{"compound": "ZnCuBa2", "space_group": "P63/mmc, hexagonal", "method": "DFT-PBEsol", "incompressibility [GPa]": 16}
{"compound": "Ti2ZrSe6", "space_group": "C2/m, monoclinic", "system": "2D sheet, 1 monolayer", "method": "HSE06+D3(BJ)", "theoretical Eg (direct) [eV]": 0.603}
{"compound": "Ga2In2S3Se", "space_group": "Cm, monoclinic", "method": "PET-MAD-S 1.6+D3(BJ) (machine-learned potential)", "heat of formation [eV/atom]": -0.75}
{"compound": "Cu4Ag2Pt(11-20) surface", "space_group": "R3m, rhombohedral", "system": "5.4 Å slab", "method": "HISS", "remark": "doubtful: it includes the strain energy of another functional's geometry", "E_surf [J/m²]": 1.34}
{"compound": "La2SrS2F4(100) surface", "space_group": "I4/mmm, tetragonal", "system": "4.0 Å slab", "method": "DFT-PBEsol", "E_surf [J/m²]": 0.54}
{"compound": "Sb2Te3", "space_group": "Fdd2", "system": "(110) surface, 9.5 Å film", "method": "HSE12", "valence band maximum below the vacuum level [eV]": 4.84}
{"compound": "Ag2La4O(001) surface", "space_group": "I4/mmm, tetragonal", "system": "15.1 Å slab", "method": "DFT-r2SCAN", "E_surf [J/m²]": 0.73}
{"compound": "In6N2P3Sb", "space_group": "Pm, monoclinic", "system": "P-site Ge (Ge_{P}) (site 3 of 3), on 1 of 6 sublattice sites", "method": "DFT-PBEsol", "DOS within ~0.4 eV of EF [states/eV per atom]": 0.155}